Simulation summary

- AuRhO2 in R-3m: mBJ onset of strong absorption (10 per μm) 1.914 eV, reflectance at 589 nm 36.63 %, refractive index at 589 nm 3.786, extinction coefficient at 589 nm 0.995, refractive index at 193 nm 1.807, extinction coefficient at 193 nm 1.037
- MoSiGe in P3_212, ε_biax = -1.5% in the (11-20) plane: r2SCAN volume 13.9 Å³ per atom
- Pd9Ni2Au in P4/mmm, at 6 gigapascals: LDA net moment 0.24 μB per atom
- C10H22MgN4O16P4 in P-1, at 8 GPa: HSE06+D3(BJ) calculated smallest direct gap 5.473 eV, hole mass (harmonic mean over directions) 3.245 m_e
- Ba6Mg15Mn8 in Fm-3m: PBE energy of formation 0.16 eV per atom
- LaCoPb2 in Cmcm: MS2 density of states within about 0.2 eV of the Fermi level 0.607 states/eV per atom
- Y2Mo2O7 pyrochlore, at 10 gigapascals: r2SCAN lattice constant a 10.12 Å, density 6.173 g/cm³, mean distance to the nearest neighbour 2.053 Å, shortest distance from O to its first shell of neighbours 2.002 Å, longest distance from O to its first shell of neighbours 2.191 Å, change in volume -4.444 % [experimental value: Y2Mo2O7 (pyrochlore, Fd-3m) at ambient pressure: a = 10.2 Å (polycrystal, approximate)]
- MgY2SiO6 in R-3: MACE-MPA-0 (machine-learned potential) elastic constant C44 64.29 GPa, Poisson's ratio (Hill average) 0.285, longitudinal speed of sound in a polycrystal 7.010 km/s, transverse speed of sound in a polycrystal 3.845 km/s, elastic Debye temperature 580.7 K
- Li2HgGeS3Se in P1, P1 order with 50% unlike pairs: PBEsol mean electron mass 0.19 electron masses
- MgTaOs2 in P4/mmm: HSE06 elastic Debye temperature 353.7 K
- Zr8Ir5RhFe2 in Cm: PBEsol mean distance from the Fe site to its 11 nearest neighbours 2.828 Å
- MgCdPd4Ga2 in P4/mmm: r2SCAN energy of formation -0.60 eV per atom
- Nb2Mn3Rh in P6_3/mmc: r2SCAN-L (remark: doubtful: it includes the strain energy of another functional's geometry) energy of formation -0.18 eV per atom
- VHfNbS6 in R3: optB88-vdW density of states within about 0.2 eV of the Fermi level 0.522 states/eV per atom, spin polarisation near the Fermi level 53.04 %, largest spin moment on one atom 1.268 μB
- Sc3InAl2N6 in Amm2: HSE06 longest distance from N to its first shell of neighbours 2.353 Å
- NbMn3Te4 in P-43m: PBEsol net moment 1.48 μB per atom